Ta-W compound TaW4 (Fmmm)
functional: DFT-PBE
electronic density of states near the Fermi level (within about 0.2 eV): 0.401 states/eV per atom

rock-salt ZrN (Fm-3m)
functional: LAK
electronic density of states near the Fermi level (within about 0.2 eV): 0.337 states/eV per atom
⟨vF⟩: 10.15 10⁵ m/s

VSiC2 (P3m1)
functional: DFT-PBE
electronic density of states near the Fermi level (within about 0.2 eV): 0.560 states/eV per atom
⟨vF⟩: 2.326 10⁵ m/s
spin polarization near the Fermi level: -10.21 %
max. atomic spin moment ms: 0.366 Bohr magnetons

ordered Hf0.5Zr0.5SeTe (Pm), +2% uniaxial strain parallel to [010]
functional: PBE+D3(BJ)
electronic density of states near the Fermi level (within about 0.2 eV): 0.188 states/eV per atom
E_strain: 2.524 meV/atom
applied uniaxial stress (σ > 0 for tension): 1.571 GPa

Cu2CoSiS4 (I-42m)
functional: DFT-PBEsol
remark: not the ground state
electronic density of states near the Fermi level (within about 0.2 eV): 0.395 states/eV per atom
spin polarization near the Fermi level: -76.16 %
max. atomic spin moment ms: 2.056 Bohr magnetons

ordered NiSi0.25Ge0.75 (Pm), (001) biaxial strain, ε = -1%
functional: DFT-PBE
electronic density of states near the Fermi level (within about 0.2 eV): 0.331 states/eV per atom
E_strain: 2.004 meV/atom
half-trace of the in-plane stress tensor (compression negative): -2.356 GPa

copper oxide CuO (P4_2/mmc)
functional: DFT-PBE
electronic density of states near the Fermi level (within about 0.2 eV): 0.554 states/eV per atom
⟨vF⟩: 2.984 10⁵ m/s

AgTe2Se (I4/mmm), -1.5% uniaxial strain parallel to [001]
functional: WC
remark: doubtful
electronic density of states near the Fermi level (within about 0.2 eV): 0.538 states/eV per atom
E_strain: 1.419 meV/atom

Mn-Co compound MnCo (P-6m2), +1.5% uniaxial strain parallel to [0001]
functional: LDA (VWN)
electronic density of states near the Fermi level (within about 0.2 eV): 1.339 states/eV per atom
⟨vF⟩: 3.166 10⁵ m/s

ordered GeS0.5Se1.5, atomically thin sheet
functional: DFT-PBE
electronic density of states near the Fermi level (within about 0.2 eV): 0.200 states/eV per atom

ordered W0.75Mo0.25 (R-3m), (11-20) biaxial strain, ε = +1.2%
functional: DFT-PBE
electronic density of states near the Fermi level (within about 0.2 eV): 0.498 states/eV per atom
⟨vF⟩: 7.419 10⁵ m/s
E_strain: 6.940 meV/atom
half-trace of the in-plane stress tensor (compression negative): 5.812 GPa

Fe6CoPt (P4/mmm), -0.8% biaxial strain in the (100) plane
functional: PW91
electronic density of states near the Fermi level (within about 0.2 eV): 0.646 states/eV per atom
spin polarization near the Fermi level: -34.07 %
max. atomic spin moment ms: 2.717 Bohr magnetons

Sn2ZrTe4Se2, sheet
functional: DFT-PBEsol
electronic density of states near the Fermi level (within about 0.2 eV): 0.271 states/eV per atom

ordered CoSi0.5Ge0.5 (P4/mmm), +2% strain along the [110] axis, no transverse cell relaxation
functional: DFT-PBEsol
electronic density of states near the Fermi level (within about 0.2 eV): 0.800 states/eV per atom
⟨vF⟩: 2.927 10⁵ m/s
spin polarization near the Fermi level: -49.73 %
max. atomic spin moment ms: 0.622 Bohr magnetons

cadmium tin oxide CdSnO2 (P4/nmm)
functional: DFT-PBEsol
electronic density of states near the Fermi level (within about 0.2 eV): 0.192 states/eV per atom

cobalt nickel silicide CoNi2Si6 (Immm), at a pressure of 5 GPa
functional: DFT (LDA)
electronic density of states near the Fermi level (within about 0.2 eV): 0.138 states/eV per atom